First-principles data

r2SCAN on HSE06 geometries run on α-Al2O3, N-Y pair (N_O–Y_Al), charge 0, spin 1/2, about C1 symmetry, nucleus: O with 3 Al at 1.81 to 1.96 Å and 1 Y at 2.06 Å, 4.22 Å from the atom with the most spin (remark: in a test radical the isotropic part was over 25% off the all-electron value) finished: isotropic ¹⁷O hyperfine coupling a = -4.83 MHz, axial ¹⁷O hyperfine coupling b (A∥ = a + 2b) = -3.21 MHz
hybrid DFT (HSE06) run on monoclinic ZrO2 (P21/c), Sc on Zr's site next to interstitial H, charge -1, spin 1/2, about C1 symmetry, nucleus: O with 1 H at 0.98 Å, 1 Sc at 2.14 Å and 2 Zr at 2.22 to 2.24 Å, 2.22 Å from the atom with the most spin (remark: this charge is never the stable one) finished: isotropic ¹⁷O hyperfine coupling a = -2.31 MHz, axial ¹⁷O hyperfine coupling b (A∥ = a + 2b) = -3.72 MHz, quadrupole coupling eQVzz/h of ¹⁷O = -6.21 MHz, field-gradient asymmetry η = 0.14, net spin on the atom (in its Voronoi cell) = 0.028 electrons, net p spin on the atom (in its PAW sphere) = 0.011 electrons
DD-PBE0 on HSE06 geometries run on quartz (SiO2) (P3_221, no. 154), Hf-Na pair (Hf_Si–Na_i), charge 0, spin 1/2, about C1 symmetry, nucleus: O with 2 Si at 1.61 Å, 3.35 Å from the atom with the most spin (remark: this charge is never the stable one) finished: isotropic ¹⁷O hyperfine coupling a = -26.4 MHz, axial ¹⁷O hyperfine coupling b (A∥ = a + 2b) = -1.50 MHz, quadrupole coupling eQVzz/h of ¹⁷O = -5.65 MHz, net spin on the atom (in its Voronoi cell) = 0.045 electrons
hybrid DFT (HSE06) run on HfZrO4 (Pc, no. 7), Sc-vacancy pair (Sc_Hf–V_O), polar orthorhombic phase, Hf and Zr in alternate (001) planes, charge 0, spin 1/2, on the O site with 2 Hf and 1 Zr at a mean 2.11 Å, about C1 symmetry, nucleus: O with 2 Zr at 2.05 to 2.16 Å and 1 Hf at 2.10 Å, 4.84 Å from the atom with the most spin finished: isotropic ¹⁷O hyperfine coupling a = -8.85 MHz, axial ¹⁷O hyperfine coupling b (A∥ = a + 2b) = -2.94 MHz, quadrupole coupling eQVzz/h of ¹⁷O = 1.32 MHz, field-gradient asymmetry η = 0.77, net spin on the atom (in its Voronoi cell) = 0.040 electrons, net s spin on the atom (in its PAW sphere) = 0.001 electrons
PBEsol on HSE06 geometries run on baddeleyite-type HfO2, N-Sn pair (N_O–Sn_Hf), charge 0, spin 1/2, on the O site with 3 Hf at a mean 2.08 Å, about C1 symmetry, nucleus: O with 3 Hf at 2.04 to 2.15 Å, 2.75 Å from the atom with the most spin (remark: this charge is never the stable one) finished: isotropic ¹⁷O hyperfine coupling a = -11.7 MHz, axial ¹⁷O hyperfine coupling b (A∥ = a + 2b) = -8.27 MHz, quadrupole coupling eQVzz/h of ¹⁷O = 0.86 MHz, net spin on the atom (in its Voronoi cell) = 0.052 electrons
DD-PBE0 on HSE06 geometries run on zircon (ZrSiO4), La-Y pair (La_Zr–Y_Zr), charge 0, spin 1, about C1 symmetry, nucleus: O with 1 Si at 1.62 Å, 1 Zr at 2.17 Å and 1 Y at 2.62 Å, 6.99 Å from the atom with the most spin (remark: the defect's images may have set the spin's place) finished: isotropic ¹⁷O hyperfine coupling a = -16.2 MHz, axial ¹⁷O hyperfine coupling b (A∥ = a + 2b) = -40.2 MHz, quadrupole coupling eQVzz/h of ¹⁷O = -8.76 MHz, net spin on the atom (in its Voronoi cell) = 0.491 electrons
DD-PBE0 on HSE06 geometries run on β-Ga2O3 (C2/m), C on O's site next to Si on Ga's site, charge 0, spin 1/2, on the Ga site with 4 O at a mean 1.84 Å and the O site with 3 Ga at a mean 1.87 Å, about C1 symmetry, nucleus: O with 3 Ga at 1.85 to 1.93 Å, 2.76 Å from the atom with the most spin finished: isotropic ¹⁷O hyperfine coupling a = -27.2 MHz, axial ¹⁷O hyperfine coupling b (A∥ = a + 2b) = -6.87 MHz, quadrupole coupling eQVzz/h of ¹⁷O = 6.52 MHz, net spin on the atom (in its Voronoi cell) = 0.046 electrons
DD-PBE0 on HSE06 geometries run on rutile GeO2 (P4_2/mnm, no. 136), As-H pair (As_Ge–H_i), charge +1, spin 1/2, about C1 symmetry, nucleus: O with 1 H at 0.99 Å, 2 Ge at 1.95 to 1.98 Å and 1 As at 2.21 Å, 2.21 Å from the atom with the most spin (remark: this charge is never the stable one) finished: isotropic ¹⁷O hyperfine coupling a = -80.5 MHz, axial ¹⁷O hyperfine coupling b (A∥ = a + 2b) = -15.4 MHz, quadrupole coupling eQVzz/h of ¹⁷O = 4.40 MHz, net spin on the atom (in its Voronoi cell) = 0.089 electrons
DD-PBE0 on HSE06 geometries run on MgO, vanadium replacing Mg, charge +2, spin 1/2, about D4h symmetry, nucleus: O with 6 Mg at 2.06 to 2.12 Å, 4.68 Å from the atom with the most spin, mean of 8 alike finished: isotropic ¹⁷O hyperfine coupling a = -0.20 MHz, axial ¹⁷O hyperfine coupling b (A∥ = a + 2b) = -0.17 MHz, quadrupole coupling eQVzz/h of ¹⁷O = -0.18 MHz, net spin on the atom (in its Voronoi cell) = 0.000 electrons